CoCuPt2 in P4/mmm, no. 123 by BEEF-vdW -> bulk modulus 185 GPa
TaMn4Al3 in P4/mmm by PET-OMat-S (machine-learned potential) (remark: without LO-TO splitting) -> highest zone-center phonon 326 cm-1
Ba3SrTi4O10 in I4/mmm by r2SCAN -> volume 14.1 Å³/atom
NbPt2W in Cmmm, no. 65 by SevenNet-l3i5 (machine-learned potential) -> lowest optical phonon at the zone centre (negative if imaginary) 20.36 cm⁻¹